Within r2SCAN+rVV10, an O atom (in C7H9O3Ru; bonded to 2 O) of the adsorbed product of the step O-Ru(EtCp)* + O3 → O-Ru(EtCpO3)* (earlier: Ru(EtCp)(dmpd) binds at O-H and loses dmpd as Hdmpd; dmpd = 2,4-dimethylpentadienyl) on α-cristobalite SiO2(101) with 4.9 single silanols per nm² (coverage 0.61 per nm²) (remark: the product may have lower forms) is found to have a lower end of the O–O bond-length range of 1.44 angstrom, a maximum O–O bond length of 1.45 angstrom and a perpendicular height above the outermost heavy atom of the adsorbate-free substrate of 3.1 angstrom. the O–O-preserving pathway for Sn–N cleavage by H2O2(aq) in a SnF3-NHSn(OH)3 cluster representing the oxidized surface of tin nitride (3 extra explicit H2O, [etchant] = 1 M, incoming ligand coordinates to the metal first) was studied in ωB97M-V/C-PCM//B3LYP-D4 (remark: this method missed its lab check; the change with temperature is unreliable; the metal has fewer neighbors than in many solids, so may react far more easily than its film; the metal may hold too few waters; ωB97M-V's barriers on metals are below measured ones; forms with a further bridge, which can be much lower, were left out), where its per-bond log10 TST rate (rate in s⁻¹) for 1 M etchant at T = 80 °C equals 0.0. Vacancy-mediated migration of Ni in titanium (space group P6_3/mmc) (substitutional on the Ti site, paired with V_Ti) was studied in PBEsol on r2SCAN geometries (remark: not checked against measurements; a lower path may be missing), where its barrier to migration parallel to the (001) plane equals 0.80 eV and its highest transition-state energy among the impurity hops, referenced to the ground-state impurity–vacancy complex equals 0.80 eV. Vacancy-mediated migration of Cd in tantalum mononitride (space group P-62m) (Ta-site species + V_Ta pair, chemical-potential range cut off by elemental precipitation or spontaneous vacancies, stability against other compounds not imposed) was studied in optB86b-vdW on r2SCAN geometries (remark: the same calculation in r2SCAN missed its lab check; may not be converged with the cell's size; diffusion in real samples may be far faster), where its Ea for diffusion, equilibrium cv, Ta-rich equals 7.32 eV and its Ea for diffusion, equilibrium cv, N-rich equals 4.64 eV.